Computed values

ordered Hf$_{0.5}$Ti$_{0.5}$Si$_2$ in F222, no. 22 by DFT (PBEsol) -> atomic volume 15 Å³/atom
CuAu-ordered InGaSb2 in P-4m2, neutral Sb-on-Ga antisite, 32-atom cell, from the pure elements by DFT (PBEsol) -> ΔE$_f$ 1.4 eV
HfZrSe3Te in Pm, sheet, 2 layers by PBE+D3(BJ) (remark: doubtful) -> near-Fermi-level density of states (DOS, window half-width ≈ 0.2 eV) 0.124 states/eV per atom
L10 MnGa, (110)-oriented surface, thickness t = 11.3 Å by DFT (PBE) -> workfunction 4.5 eV
HfPtS2Se2 in Imm2, (110) surface, 5.3 Å film by RPBE -> E$_{vac}$ − E$_{CBM}$ 5.2 eV
CrTaS$_4$ in P$\bar{6}$m2, no. 187, neutral missing sulfur atom (next to 3 Ta), 24-atom simulation cell by rev-vdW-DF2 -> average outward displacement of the defect's nearest neighbors -0.055 angstrom, maximum displacement of a host atom from its unrelaxed position 0.095 angstrom
GeSiO4 in Cmmm, neutral H interstitial, 24-atom cell, from the pure elements by PET-OMat-S (machine-learned potential) -> ΔE$_f$ 1.5 eV
ordered Hf$_{0.5}$Zr$_{0.5}$O$_2$ in Pc, no. 7, (010)-oriented surface, thickness t = 15.1 Å by DFT (PBEsol) -> ionization energy 7.1 eV
ordered Ga$_{0.4}$Al$_{0.6}$As in Cm, no. 8, (11$\bar{2}$0)-oriented surface, thickness t = 4.0 Å by DFT (r2SCAN) -> avg. NN distance r$_{NN}$ 2.386 angstrom, slab thickness between the outermost nuclei 2.470 angstrom, shortest interatomic distance 2.383 angstrom
orthorhombic SiSe$_2$ in Ibam, no. 72, biaxially strained by +1% in the (100) plane by DFT (PBEsol) -> computed largest eigenvalue gap in the neighborhood of the Fermi level 1.452 eV, computed energy separation between the highest filled and lowest empty states 1.452 eV [lab value: unstrained SiSe2 (phase not stated): band gap 2.4 eV]
Ga2AlP2As in P3m1, (11-20) surface, 7.9 Å film by DFT (r2SCAN) -> ionization energy 5.6 eV
SrAu$_2$As$_2$ in P4/nmm, no. 129, (100)-oriented surface, thickness t = 9.0 Å by revPBE+D3(BJ) -> near-Fermi-level density of states (DOS, window half-width ≈ 0.2 eV) 0.412 states/eV per atom